| Crystal | Space group | Case | Method | δ(Ru) relative to metallic Ru [mm/s] | Ruthenium nuclear quadrupole coupling e²Qq [mm/s] |
|---|---|---|---|---|---|
| SrLa3Ru | #221 | Ru-99 Moessbauer spectrometry | r2SCAN | 0.28 | 0.00 |